Calculated properties

A neutral Zn vacancy (site 4 of 4) in Hf3CuZn8 (space group Cm) (36-atom cell) was studied in BEEF-vdW, where its density of electronic states g(E) within roughly 0.4 eV on either side of the Fermi level equals 0.610 states/eV per atom.
A neutral Ge vacancy in Sr2SnGe2 (space group P4/mbm) (30-atom cell) was studied in r²SCAN+SOC, where its density of electronic states g(E) within roughly 0.4 eV on either side of the Fermi level equals 0.403 states/eV per atom.
Gallium at the germanium position (next to 2 Ge, 7 Si, 3 Ti and 2 Zr) in ZrTi3Ge3Si5 (space group P2) (1 of 9 replaced) was studied in r²SCAN+D3(BJ), where its density of electronic states g(E) within roughly 0.4 eV on either side of the Fermi level equals 0.364 states/eV per atom.
LuAuIn (space group P31m) was studied in optB88-vdW, where its density of electronic states g(E) within roughly 0.4 eV on either side of the Fermi level equals 0.345 states/eV per atom.
Within DFT (PBEsol), a neutral Al vacancy in Pd5Al2 (space group P-1) (28-atom cell) is found to have a density of electronic states g(E) within roughly 0.4 eV on either side of the Fermi level of 0.451 states/eV per atom.
Within mBEEF, AuCu2InS4 (space group I-42m) (remark: doubtful: the average over energy may be far from the value at the Fermi level itself, and can even change the other way) is found to have a density of electronic states g(E) within roughly 0.4 eV on either side of the Fermi level of 0.586 states/eV per atom.
Within HSE06 hybrid DFT, silicon at the arsenic position in Pd3As (space group P1) (1 of 8 replaced) is found to have a density of electronic states g(E) within roughly 0.4 eV on either side of the Fermi level of 0.322 states/eV per atom.
YNbN2 (space group Pnma) was studied in OFR2, where its density of electronic states g(E) within roughly 0.4 eV on either side of the Fermi level equals 0.274 states/eV per atom.
Within r²SCAN+SOC, Sc3RhPt3 (space group R-3) is found to have a density of electronic states g(E) within roughly 0.4 eV on either side of the Fermi level of 0.478 states/eV per atom.
Within DFT (PBEsol), a neutral W vacancy (site 3 of 3) in Hf3Ti2W3C4 (space group P3m1) (48-atom cell) is found to have a density of electronic states g(E) within roughly 0.4 eV on either side of the Fermi level of 0.736 states/eV per atom.
Indium at the tin position in ScAgSn (space group P6_3mc) (1 of 12 replaced) was studied in HSE06 hybrid DFT, where its density of electronic states g(E) within roughly 0.4 eV on either side of the Fermi level equals 0.163 states/eV per atom.
Within r²SCAN+rVV10, indium at the silicon position (next to 4 Hf and 4 Si) in HfSi2 (space group C2/c) (1 of 20 replaced) is found to have a density of electronic states g(E) within roughly 0.4 eV on either side of the Fermi level of 0.207 states/eV per atom.
NbGe2 (space group P3_212) was studied in DFT-LDA, where its density of electronic states g(E) within roughly 0.4 eV on either side of the Fermi level equals 0.353 states/eV per atom.
A neutral fluorine interstitial in Cs2BiF6 (space group P-3m1) (27 atoms per supercell) was studied in MS0 (remark: doubtful: the average over energy may be far from the value at the Fermi level itself, and can even change the other way), where its density of electronic states g(E) within roughly 0.4 eV on either side of the Fermi level equals 0.179 states/eV per atom.
Antimony at the tantalum position in Ta4N5 (space group I4/m) (25% Sb substitution) was studied in HSE06 hybrid DFT, where its density of electronic states g(E) within roughly 0.4 eV on either side of the Fermi level equals 0.168 states/eV per atom.
Within HSE06 hybrid DFT, Fe7PdB4 (space group Imma) (middle dopant pair) is found to have a density of electronic states g(E) within roughly 0.4 eV on either side of the Fermi level of 0.308 states/eV per atom, a spin polarization P close to the Fermi level of -21.07 %, a total spin magnetic moment of the cell of 37.23 μB and a maximum local spin moment of 2.999 μB.